Calculated properties

Langmuir–Hinshelwood step HI* + O* → OH* + I* on Mo/Si-terminated tetragonal MoSi₂(110) / rev-vdW-DF2 / transition-state I–H bond length for the bond being broken: 1.70 Å / r(H···O) of the newly forming bond in the transition structure: 1.71 Å / absolute value of the transition-state imaginary frequency, frozen slab: 162 cm⁻¹ / net Bader charge of the adsorbate at the transition state: -1.41 e / zero-point energy correction to the forward activation energy: -0.01 eV